DFT results

| compound | space group | system | functional | result |
|---|---|---|---|---|
| lanthanum protactinium carbide (LaPaC2) | R-3m | - | r2SCAN+rVV10 | bulk modulus 135 GPa |
| nickel rhodium arsenide (NiRhAs) | P4/nmm | (211) face, treated as non-magnetic | r2SCAN+rVV10 | WF 4.90 eV |